First-principles data

PBEsol gives KLuS2 (potassium lutetium sulfide) in R-3m, #166 a C13 of 26.37 GPa, a C33 of 85.05 GPa, a C44 of 30.87 GPa, a polycrystalline Poisson's ratio ν (Hill average) of 0.230, a longitudinal sound velocity v_l (polycrystalline) of 4.378 km/s and a v_t (polycrystal) of 2.592 km/s.
PBEsol gives hcp Cd in P63/mmc a C13 of 55.51 GPa, a C33 of 59.55 GPa, a C44 of 9.69 GPa, a polycrystalline Poisson's ratio ν (Hill average) of 0.419, a longitudinal sound velocity v_l (polycrystalline) of 2.875 km/s and a v_t (polycrystal) of 1.074 km/s. When Cd (P63/mmc) is measured, the C13 is 40.6 GPa (single crystal, 298 K), the C33 is 51 GPa (hexagonal, single crystal, 298 K, adiabatic), the C44 is 20 GPa (single crystal), the Poisson's ratio is 0.3 (isotropic), the longitudinal speed of sound is 2.78 km/s (plate (bulk) velocity) and the transverse speed of sound is 1.5 km/s (polycrystal, 293 K).
PBEsol predicts that sodium scandium selenide (NaScSe2) in R-3m, #166 has a C13 of 25.78 GPa, a C33 of 70.11 GPa, a C44 of 27.02 GPa, a polycrystalline Poisson's ratio ν (Hill average) of 0.238, a longitudinal sound velocity v_l (polycrystalline) of 4.548 km/s and a v_t (polycrystal) of 2.666 km/s.
PBEsol predicts that Lu2InN3 in P-3m1 has a C13 of 94.34 GPa, a C33 of 343.8 GPa, a C44 of 91.66 GPa, a polycrystalline Poisson's ratio ν (Hill average) of 0.249, a longitudinal sound velocity v_l (polycrystalline) of 5.521 km/s and a v_t (polycrystal) of 3.192 km/s.